DFT results

## a-InGaZnO4 (cooling rate 3 K/ps), O atom (bonded to 1 In, 1 Ga and 2 Zn; 2.78 Å from the defect) at an O vacancy (charge +2; the missing O was bonded to 2 Ga and 1 Zn; nearest metals Ga at 1.9 Å, Ga at 2.0 Å, Zn at 2.7 Å, Zn at 2.8 Å and Zn at 3.2 Å)
r2SCAN results
remark: such values missed their lab check; a learned potential made the glass; the sign means little, as η is near 1
quadrupole coupling C_Q of ¹⁷O: -2.73 MHz
field-gradient asymmetry η: 0.90